DFT results

With r2SCAN+rVV10, we obtain for a surface Mo atom (bonded to 10 Mo, and to Cl and Si of the adsorbate; 0.2 Å above the adsorbate-free surface's top heavy atom; one of 2 alike) beside reacted Si(nPr)Cl3 (split into C3H7Si (on Mo) and 3 × Cl (on Mo)) on bare Mo(110) (coverage 0.89 per nm²) (remark: other products may be lower) a shortest bond length Mo-Mo of 2.66 Å, a longest bond length Mo-Mo of 3.24 Å, a bond length Mo-Cl (to the adsorbate) of 2.52 Å and a bond length Mo-Si (to the adsorbate) of 2.67 Å.